According to HSE, TlCdBrCl₂ [Cmcm] has a calculated least direct gap of 3.79 eV, a calculated band gap with spin-orbit coupling of 3.59 eV and a calculated least direct gap with spin-orbit coupling of 3.77 eV.
According to HSE, Na₂CrU₂Se₆ [C2/m] has a calculated least direct gap of 1.16 eV.
According to HSE, Cs₂(OH)I [P2₁/m] has a calculated least direct gap of 4.72 eV, a calculated band gap with spin-orbit coupling of 4.53 eV and a calculated least direct gap with spin-orbit coupling of 4.55 eV.
According to HSE, RbAuF₆ [R3̄m] has a calculated least direct gap of 4.48 eV, a calculated band gap with spin-orbit coupling of 4.44 eV and a calculated least direct gap with spin-orbit coupling of 4.45 eV.
According to HSE, Ba₃SrBiO₆ [R3̄] has a calculated least direct gap of 1.77 eV, a calculated band gap with spin-orbit coupling of 1.43 eV and a calculated least direct gap with spin-orbit coupling of 1.77 eV.
At the HSE level, La₃CuO₂Se₃ [Pnma] shows a calculated least direct gap of 1.53 eV and a calculated band gap with spin-orbit coupling of 1.51 eV.
According to HSE, NaTlSiF₆ [P312] has a calculated least direct gap of 6.87 eV, a calculated band gap with spin-orbit coupling of 6.42 eV and a calculated least direct gap with spin-orbit coupling of 6.55 eV.
At the HSE level, GaPO₂S₂ [P1] shows a calculated least direct gap of 4.74 eV and a calculated band gap with spin-orbit coupling of 4.31 eV.
According to r2SCAN+rVV10, C₃₆H₃₈N₄O₂ [C2] has a calculated least direct gap of 2.76 eV.
At the HSE level, ScNbS₄ [C2/m] shows a calculated least direct gap of 0.35 eV, a calculated band gap with spin-orbit coupling of 0.31 eV and a calculated least direct gap with spin-orbit coupling of 0.31 eV.
According to r²SCAN, AsP2BrO8 [C2/m] has a calculated least direct gap of 1.94 eV.
According to HSE, Li₂AgPuCl₆ [R3] has a calculated least direct gap of 3.65 eV.
According to HSE, Sr₆Lu₂Al₄O₁₅ [C2] has a calculated least direct gap of 5.77 eV, a calculated band gap with spin-orbit coupling of 5.70 eV and a calculated least direct gap with spin-orbit coupling of 5.77 eV.
At the HSE level, VC₁₀N₂H₈F₃ [I222] shows a calculated least direct gap of 2.82 eV.
At the HSE level, RbScGeSe₃ [P2₁/m] shows a calculated least direct gap of 1.59 eV and a calculated band gap with spin-orbit coupling of 1.53 eV.
At the r2SCAN+U level, Sr₃CoNbO₇ [Aea2] shows a calculated least direct gap of 1.47 eV.